Calculated properties

1. P6_3/mmc NbSe2(0001)/P-3c1 Mg4Nb2O9(0001): r2SCAN+rVV10 shortest film–substrate distance 2.72 Å, potential step due to the interface dipole 0.197 eV
2. P-62m TaN(10-10)/R3m BaTiO3(11-20): r2SCAN+rVV10 shortest film–substrate distance 2.01 Å, potential step due to the interface dipole 0.346 eV